r2SCAN+rVV10 run on clean β-Si3N4(0001) surface, surface N atom (bonded to 2 Si, and to C of the adsorbate; 0.4 Å below the adsorbate-free surface's top heavy atom) beside intact adsorbed acetylacetone (enol), 0.67 nm⁻² coverage (remark: the surface is metastable, as it has a lower form; at best metastable, as a reacted form is lower) finished: shortest N–Si bond = 1.70 Å, N-Si bond length (max) = 1.71 Å, interatomic distance of the N-C bond (substrate to adsorbate) = 1.44 Å
r2SCAN+rVV10 run on Ru(0001), with a quarter layer of O in hcp hollows (2×2), N atom (bonded to 3 Si) of intact adsorbed trisilylamine, coverage 0.99 per nm² (remark: at best metastable, as a reacted form is lower) finished: shortest N–Si bond = 1.74 Å, N-Si bond length (max) = 1.78 Å, height along the surface normal, measured from the adsorbate-free slab's topmost heavy atom = 1.9 Å
r2SCAN+rVV10 run on bare NiSi(010), in the setting Pnma, whose b is the shortest axis, N atom (bonded to 2 Si and 2 Ni of the surface) of adsorbed atomic N, coverage 0.89 per nm² (remark: the thin slab distorts; the surface is metastable, as it has a lower form) finished: shortest N–Si bond length to the surface = 1.73 Å, longest N–Si(surf) bond length = 1.75 Å, shortest N–Ni bond length to the surface = 1.98 Å, longest N–Ni(surf) bond length = 2.26 Å, height along the surface normal, measured from the adsorbate-free slab's topmost heavy atom = 0.5 Å